Calculated properties

GGA-PBEsol predicts that dimagnesium tricarbide in Pnnm, orthorhombic ((001) plane strained biaxially by -2.4%) has an ε<sub>s</sub> of 10.3. GGA-PBEsol predicts that CdMgSSe in R3m (+1.5% biaxial strain in the (0001) plane) (remark: doubtful) has an ε<sub>s</sub> of 8.8. GGA-PBEsol gives Mg<sub>4</sub>STe<sub>3</sub> in Cm, monoclinic ((001) plane strained biaxially by +2%) an ε<sub>s</sub> of 8.1. r²SCAN gives Ta<sub>3</sub>NbN<sub>4</sub>O<sub>4</sub> in Cm, monoclinic an ε<sub>s</sub> of 40.9.